First-principles data

A film, in (001) orientation, of BaIrAs2 (film thickness ~11 Å, plane indexed on the ordered lattice) was studied in DFT (PBEsol), where its a equals 4.590 Å, its unit cell dimension b equals 17.09 Å, its average nearest-neighbor distance ⟨d_NN⟩ equals 2.666 Å and its thickness between the outermost atoms equals 9.102 Å. Within DFT (r2SCAN), Rh2CuAl in P4/mmm is found to have an a of 4.177 Å and a unit cell dimension c of 2.963 Å. Within DFT (r2SCAN), Sb substituting for Nb in Ba3Nb2S7 in I4/mmm (1 in 4) is found to have an a of 4.874 Å, a unit cell dimension c of 26.26 Å, an average bond length at the dopant site (6 nearest neighbors) of 2.662 Å and a volume change per atom of 4.205 %. Within DFT (r2SCAN), a Ba_Rb center (9-fold site) in triclinic RbBr4 in #1 (1 of 6 replaced) is found to have an a of 5.735 Å, a unit cell dimension b of 7.385 Å, a unit cell dimension c of 9.199 Å, an average bond length at the dopant site (9 nearest neighbors) of 3.477 Å and a volume change per atom of -0.744 %.